First-principles data

Formula	Space group	Functional	Remark	ΔE_mix vs. Pmmn TlOCl and Pmmn GaOCl [meV per atom]
Cl4Ga3O4Tl	Fmm2, orthorhombic	r²SCAN+D3(BJ)	doubtful: the cell and its end members may not have kept one structure	35.10